{"formula": "orthorhombic NiNaPO4", "sg": "Pnma", "xc": "DFT-r2SCAN", "magnetization M [μB per atom]": 0.00}
{"formula": "CoPt2Ni", "sg": "Pmmm", "xc": "DFT-PBE", "magnetization M [μB per atom]": 0.86}
{"formula": "rhombohedral MoCrC2", "sg": "R-3m", "case": "+2% (0001) biaxial strain", "xc": "DFT (LDA)", "magnetization M [μB per atom]": 0.38}
{"formula": "Co2FeIn", "sg": "Fm-3m", "case": "on the lattice of Co2FeAl", "xc": "WC", "magnetization M [μB per atom]": 1.24}
{"formula": "NbMnPb", "sg": "P-62m", "case": "on the lattice of NbMnGe", "xc": "LAK", "magnetization M [μB per atom]": 0.94}
{"formula": "tetragonal RuTiCa2O6", "sg": "P4/mmm", "case": "keeping the Sr2TiRuO6 lattice", "xc": "DFT-PBE", "magnetization M [μB per atom]": 0.07}
{"formula": "cubic TiCoF6", "sg": "Fm-3m", "case": "-4.5% (001) biaxial strain", "xc": "DFT-HSE06", "remark": "not the ground state", "magnetization M [μB per atom]": 0.38}
{"formula": "orthorhombic VZrHf2O8", "sg": "Pmm2", "xc": "rSCAN", "magnetization M [μB per atom]": 0.08}
{"formula": "SrNiSi2O6", "sg": "C2/c", "xc": "PBE+U", "magnetization M [μB per atom]": 0.20}
{"formula": "trigonal FeRbSe2O8", "sg": "P321", "xc": "DFT-r2SCAN", "magnetization M [μB per atom]": 0.42}
{"formula": "cubic Mn2La2O7", "sg": "Fd-3m", "case": "keeping the Y2Mn2O7 lattice", "xc": "HSE03", "magnetization M [μB per atom]": 0.55}
{"formula": "orthorhombic Cr2OSI2", "sg": "Pmm2", "xc": "B3LYP", "magnetization M [μB per atom]": 1.00}
{"formula": "trigonal Sr2GeMnO6", "sg": "P-3m1", "case": "at 1.5 GPa", "xc": "PBEsol0", "remark": "not the ground state", "magnetization M [μB per atom]": 0.30}
{"formula": "rhombohedral FeBi2ScO6", "sg": "R3", "case": "uniaxial ε_[0001] = +1.5%, ε⊥ = 0", "xc": "DFT-PBE", "remark": "not the ground state", "magnetization M [μB per atom]": 0.50}
{"formula": "tetragonal Pd6PtFe", "sg": "P4/mmm", "xc": "DFT-PBEsol", "magnetization M [μB per atom]": 0.62}
{"formula": "tetragonal MnKP", "sg": "P4/nmm", "case": "+3% biaxial strain in (001), no Poisson relaxation", "xc": "DFT-PBE", "remark": "not the ground state", "magnetization M [μB per atom]": 0.53}
{"formula": "hexagonal CrSe", "sg": "P63/mmc", "xc": "DFT-PBEsol", "remark": "not the ground state", "magnetization M [μB per atom]": 1.63}
{"formula": "rhombohedral Mn2S3", "sg": "R-3c", "xc": "LDA (VWN)", "magnetization M [μB per atom]": 0.00}
{"formula": "TmAu", "sg": "Pm-3m", "xc": "DFT-r2SCAN", "magnetization M [μB per atom]": 0.76}
{"formula": "hexagonal SnIn2CuO6", "sg": "P-6m2", "xc": "DFT-PBE", "magnetization M [μB per atom]": 0.11}
{"formula": "rhombohedral Co3MnLi4O8", "sg": "R-3m", "case": "-1% (0001) biaxial strain", "xc": "DFT-PBE", "magnetization M [μB per atom]": 0.12}
{"formula": "cubic VNb", "sg": "Pm-3m", "case": "keeping the NbW lattice", "xc": "SCAN", "magnetization M [μB per atom]": 0.75}
{"formula": "KCrF3", "sg": "Pm-3m", "case": "at 6 GPa", "xc": "DFT (LDA)", "magnetization M [μB per atom]": 0.80}
{"formula": "cubic AlMn", "sg": "Pm-3m", "xc": "DFT-PBE", "magnetization M [μB per atom]": 0.94}
{"formula": "monoclinic FeMgSe2", "sg": "Cm", "xc": "DFT-PBE", "magnetization M [μB per atom]": 1.00}
{"formula": "monoclinic MnCdSe2", "sg": "Cm", "case": "uniaxial ε_[001] = +2.25%, ε⊥ = 0", "xc": "DFT-PBEsol", "magnetization M [μB per atom]": 0.00}
{"formula": "trigonal SnCdCu2O4", "sg": "P-3m1", "case": "-0.5% (10-10) biaxial strain", "xc": "DFT-PBEsol", "remark": "doubtful", "magnetization M [μB per atom]": 0.07}
{"formula": "orthorhombic Fe2Lu3Si3", "sg": "Cmcm", "xc": "DFT-PBE", "magnetization M [μB per atom]": 0.00}
{"formula": "rhombohedral Cu2Mn3O5", "sg": "R-3m", "xc": "DFT (LDA)", "magnetization M [μB per atom]": 1.29}
{"formula": "VSe2", "case": "sheet", "xc": "DFT-PBEsol", "magnetization M [μB per atom]": 0.12}
{"formula": "rhombohedral BiFeO3", "sg": "R3c", "xc": "MS2", "remark": "not the ground state", "magnetization M [μB per atom]": 0.20, "measured": "BiFeO3 (perovskite): saturation moment per atom = 0.01 μB (in a saturating field, 5 K, weak ferromagnetism of canted antiferromagnet, epitaxial film, SQUID magnetometry)"}
{"formula": "cubic Mn2IrFe", "sg": "Fm-3m", "case": "uniaxial ε_[001] = +1%, ε⊥ = 0", "xc": "DFT-PBE", "magnetization M [μB per atom]": 1.76}